Formula & Space group & System & Theory & Remark & Energy of formation [eV/atom] & experiment \\
\hline
ordered Sn0.2Si0.3Ge0.5 & Cm, no. 8 & - & DFT (PBEsol) & - & 0.1 & - \\
SbBN2 & C2/m, no. 12 & - & DFT-LDA & doubtful: it includes the strain energy of another functional's geometry & -0.2 & - \\
PbSi5C5Sn & P3m1, no. 156 & - & PET-OMat-S (machine-learned potential) & doubtful: it includes the strain energy of another functional's geometry & -0.1 & - \\
AlAgCu & Imma, no. 74 & - & rev-vdW-DF2 & doubtful: it includes the strain energy of another functional's geometry & 0.1 & - \\
MgHg2S3 & Pmn21 & - & DFT (PBEsol) & - & -0.6 & - \\
ZnPbPAs & P3m1, no. 156 & - & PBEsol+D3(BJ) & - & 0.1 & - \\
Cs2PbSnIBr5 & Pmmm, no. 47 & - & MACE-MPA-0 (machine-learned potential) & - & -1.4 & - \\
NdNi3Sn9 & R32, no. 155 & - & DFT (PBE) & - & -0.1 & - \\
ScGaAs2 & R-3m, no. 166 & - & PW91 & - & -0.6 & - \\
sphalerite-type CdTe & - & - & MS2 & doubtful: it includes the strain energy of another functional's geometry & -0.4 & formation enthalpy -102.6 kJ/mol (298 K) \\
ordered Cd0.25Zn0.75F2 & C2/m, no. 12 & - & DFT-LDA & doubtful: it includes the strain energy of another functional's geometry & -2.4 & - \\
Rb2HgF4 & I4/mmm & - & DFT-LDA & - & -2.3 & - \\
Cu3Ni5 & I4/mmm, no. 139 & - & DFT (PBE) & - & 0.0 & - \\
ordered AlP0.6As0.4 & R3m, no. 160 & - & PBE+D3(BJ) & doubtful: it includes the strain energy of another functional's geometry & -0.5 & - \\
NbZn2 & Fd-3m, no. 227 & - & optB88-vdW & doubtful: it includes the strain energy of another functional's geometry & -0.1 & - \\
3C-SiC & - & - & DFT-LDA & - & -0.3 & formation enthalpy -66.9 kJ/mol (3C, 300 K) \\
ordered Ge0.25Si0.75O2 & Cmmm, no. 65 & - & DFT (PBE) & - & -2.3 & - \\
ordered AuGa1.5Al0.5P3 & Cm, no. 8 & - & DFT (PBE) & - & -0.2 & - \\
ZrNiSi4 & R-3m, no. 166 & - & r2SCAN meta-GGA & doubtful: it includes the strain energy of another functional's geometry & -0.4 & - \\
MnRh2NiAl4 & Cmmm, no. 65 & - & PW91 & doubtful: it includes the strain energy of another functional's geometry & -0.8 & - \\
ErTaO4 & I-4m2, no. 119 & - & DFT (PBEsol) & - & -3.1 & - \\
Fe5CoPtNi & P4/mmm, no. 123 & - & MACE-MPA-0 (machine-learned potential) & - & 0.0 & - \\
TaReS2Se2 & - & atomically thin sheet & PW91 & doubtful: it includes the strain energy of another functional's geometry & -0.8 & - \\
Zr2TiSiO8 & I-4m2, no. 119 & - & revPBE & doubtful: it includes the strain energy of another functional's geometry & -3.0 & - \\
Mg2TiSiO6 & R3, no. 146 & - & MACE-MPA-0 (machine-learned potential) & - & -3.0 & - \\
AuAg3In3Ga & Amm2, no. 38 & - & DFT (PBE) & - & 0.0 & - \\
ordered HgSiS1.5Te1.5 & C2/m, no. 12 & - & rev-vdW-DF2 & - & -0.1 & - \\
Ca4PSbO & Cmcm & Amm2 order with 78% unlike pairs & r2SCAN meta-GGA & doubtful: it includes the strain energy of another functional's geometry & -1.9 & - \\
Cd2BeS2Se & P3m1, no. 156 & - & DFT (PBEsol) & - & -0.6 & - \\
baddeleyite (ZrO2) & - & - & DFT (PBE) & doubtful: it includes the strain energy of another functional's geometry & -3.4 & formation enthalpy -263.04 kcal/mol (α, monoclinic, single crystal, 298.15 K) \\
NbCo2Al & P4/mmm & - & WC & doubtful: it includes the strain energy of another functional's geometry & -0.4 & - \\
RhCoAl2 & P4/mmm, no. 123 & - & MACE-MPA-0 (machine-learned potential) & - & -0.8 & - \\